Calculated properties

Formula & System & Theory & Remark & Out-of-plane electric field in the film (negative if it opposes the polarization) [MV/cm] \\
\hline
a shorted capacitor of wurtzite Al0.67Sc0.33N (0001) between Pt(111) electrodes & 8 cation planes thick, ordered alloy with zigzag chains of the rarer cation, fcc Pt strained to fit the film, abrupt single-domain model, with Al in place of all the outermost cations at its top interface, polarized toward the top interface & RPBE on r2SCAN+rVV10 geometries & not checked against measurements & 0.9 \\
Ru/o-Hf$_{0.5}$Zr$_{0.5}$O$_2$/Ru stack in short circuit ((111)-oriented Pca2_1 film, (0001)-oriented metal) & 6 cation planes thick, ordered alloy, hcp Ru strained to fit the film, abrupt single-domain model, polarization counted from cubic fluorite, with Y in place of all the outermost cations and 1/2 O removed for each outermost cation at its top interface, polarized away from the top interface & RPBE on r2SCAN+rVV10 geometries & not checked against measurements & -3.6 \\